First-principles data

[GGA-PBE] CuAl5S8 (space group F-43m), neutral S-on-Al antisite (6-fold site), 28-atom cell, from the pure elements: formation energy = 5.0 eV
[LAK] Ge3Si2C (space group Cm), Va_C^{0} (next to 1 Ge and 3 Si), 36-atom supercell, referenced to the pure elements (remark: doubtful: it includes the strain energy of another functional's geometry): formation energy = -0.3 eV
[GGA-PBEsol] Zr2CSi (space group Pmc21), neutral H interstitial, 32-atom cell, from the pure elements: formation energy = 0.0 eV
[MACE-MPA-0+D3(BJ) (machine-learned potential)] Bi4InSbTe9 (space group P1), neutral Bi vacancy (site 4 of 4), 30-atom cell, from the pure elements: formation energy = 1.8 eV
[PET-OMat-S (machine-learned potential)] rock-salt GaTe (space group Fm-3m), neutral Te-on-Ga antisite, 32-atom cell, Ga-rich: formation energy = 0.8 eV
[MS2] CdInAlO4 (space group R3m), In_Cd^{0}, 28-atom supercell, referenced to the pure elements (remark: doubtful: it includes the strain energy of another functional's geometry): formation energy = -0.7 eV
[GGA-PBEsol] CdZn5S3Se3 (space group P3m1), S_Se^{0} (next to 3 Cd and 1 Zn), 36-atom supercell, referenced to the pure elements: formation energy = -0.4 eV
[SevenNet-l3i5 (machine-learned potential)] rocksalt lead selenide (space group Fm-3m), Va_Pb^{0}, supercell of 32 atoms, under lead-rich conditions: formation energy = 1.6 eV
[TPSS] HfZr2MoB8 (space group Pmmm), neutral Mo-on-Zr antisite (site 1 of 2), 24-atom cell, from the pure elements (remark: doubtful: it includes the strain energy of another functional's geometry): formation energy = 2.2 eV
[GGA-PBEsol] galena (lead sulfide) (space group Fm-3m), Li_i^{0}, supercell of 32 atoms, under lead-rich conditions (remark: doubtful: it includes the strain energy of another functional's geometry): formation energy = -0.6 eV
[r²SCAN] In3GaAs2Sb2 (space group Pm), Cu_i^{0}, 32-atom supercell, referenced to the pure elements (remark: doubtful: it includes the strain energy of another functional's geometry): formation energy = 0.6 eV
[GGA-PBEsol] AlVN2H (space group P-6m2), Va_V^{0}, (0001) biaxial strain ε = +2% (indexed on the ordered crystal's axes), 35 atoms per cell, elemental reference states: formation energy = 6.2 eV